{"formula": "B-doped anatase TiO2 (3 B substituting for Ti and 1 interstitial B per 16 formula units)", "case": "most favorable arrangement found, P1 symmetry, no external stress", "xc": "r2SCAN+rVV10", "remark": "not checked against measurements", "average bond length at the Ti sites [Å]": 1.928, "minimum Ti bond distance d_min [Å]": 1.762, "effective CN of Ti atoms": 5.4, "largest deviation of Ti from its ideal lattice site [Å]": 0.51, "average bond length at the B sites [Å]": 1.397, "minimum B bond distance d_min [Å]": 1.336}
{"formula": "anatase TiO2 with 1 Ga for Ti and 1 Sb for Ti in 16 formula units", "case": "lowest arrangement found, stress-free, space group Pm", "xc": "r2SCAN+rVV10", "remark": "not checked against measurements", "average bond length at the Ti sites [Å]": 1.946, "minimum Ti bond distance d_min [Å]": 1.858, "effective CN of Ti atoms": 5.9, "largest deviation of Ti from its ideal lattice site [Å]": 0.10, "average bond length at the Sb sites [Å]": 1.966, "minimum Sb bond distance d_min [Å]": 1.947}
{"formula": "perovskite BaTiO3 with 1 Zn for Ti and 2 Ta for Ti in 8 formula units", "case": "lowest arrangement found, stress-free, space group Cm", "xc": "r2SCAN+rVV10", "remark": "not checked against measurements", "average bond length at the Ti sites [Å]": 1.948, "minimum Ti bond distance d_min [Å]": 1.826, "effective CN of Ti atoms": 5.1, "largest deviation of Ti from its ideal lattice site [Å]": 0.21, "largest deviation of O from its ideal lattice site [Å]": 0.15}